DFT results

compound & symmetry & case & method & remark & result \\
\hline
W$_{3}$SSe$_{5}$ & - & 2D sheet & DFT (PBE) & - & formation energy -0.60 eV per atom \\
monoclinic Ga$_{3}$As$_{2}$Sb & No. 8 & - & DFT (PBEsol) & - & lattice constant a 13.61 Å; lattice parameter b 4.118 Å; lattice constant c 11.61 Å; lattice parameter β (conventional cell) 115.1 deg \\
Si2N2O & Cmc21 & - & WC & - & computed largest gap near E$_{F}$ 5.164 eV; computed energy gap between occupied and unoccupied states 5.164 eV \\
B2 RuAl & - & - & DFT (PBE) & - & electronic DOS in a window of about ±0.2 eV centered on the Fermi energy 0.807 states/eV per atom; mean Fermi speed 5.469 10⁵ m/s \\
tetragonal lead tin selenide (PbSnSe$_{2}$) & No. 129 & - & r2SCAN meta-GGA & doubtful: it includes the strain energy of another functional's geometry & formation energy -0.55 eV per atom \\
(110)-oriented orthorhombic Ge$_{2}$N$_{2}$O surface & No. 36 & 4.9 Å thick film & HSE06@PBE & - & computed band-gap energy 3.24 eV \\
strontium hafnium selenide (SrHfSe$_{6}$) & - & neutral V$_{\mathrm{Se}}$ (13-fold site) in a sheet, 32 atoms/cell & DFT (PBE) & doubtful & electronic DOS in a window of about ±0.4 eV centered on the Fermi energy 0.294 states/eV per atom \\
TaTe2 & P63mc & sheet, 1 layer & PBE+D3(BJ) & - & mean nearest-neighbor separation 2.799 Å; distance between the outermost atomic planes 3.680 Å; lattice constant a 3.653 Å \\